Task: estimate the B2GP-PLYP-D3(BJ)//ωB97X-D3(BJ) result for the gas-phase dissociation NEtMe2 → CH3N(CH2)CH2CH3 + H (parent molecule: ethyldimethylamine) (remark: not checked against measurements).
Answer: bond dissociation energy at 0 K 3.81 eV

Task: estimate the B2GP-PLYP-D3(BJ)//ωB97X-D3(BJ) result for the gas-phase dissociation InClI → InCl + I (remark: not checked against measurements).
Answer: bond dissociation energy at 0 K 0.84 eV

Q: What does PBE0-D3(BJ)//ωB97X-D3(BJ) give for the dissociation of ZnCl2(OH2) into ZnCl(OH2) and Cl in the gas phase (remark: not checked against measurements)?
A: The bond dissociation energy at 0 K is 4.49 eV.

Q: What does CCSD(T)//ωB97X-D3(BJ) give for the gas-phase dissociation Se(OH)(OMe) → Se(OH) + OCH3 (remark: not checked against measurements)?
A: The bond dissociation energy at 0 K is 2.50 eV.